Simulation summary

ZnTeMoO₆ (space group P2₁2₁2), 2D sheet, 2-layer by TM => calculated lowest direct band-gap energy E_dir 3.270 eV
ordered Cs₀.₄Li₀.₆At(010) surface (space group C2/m), 4.8 Å thick film by HSEsol => IP 6.51 eV